Compound; Space group; System; Theory; Remark; Result
ordered MgTe0.25Se0.75; #221; (111) biaxial strain, ε = -2%; PBEsol; -; "elastic strain energy 7.186 meV per atom; mean in-plane normal stress in the tension-positive convention -2.688 GPa"
Cs4Pt2S2TeSe; Cm; -; PBEsol; doubtful; ε(0) 10.6